Computed values

Nb3Ru5Co2Ag2 (space group Pm), neutral C interstitial (C_{i}), supercell of 24 atoms | PBEsol | largest atomic shift in the host crystal 0.235 Å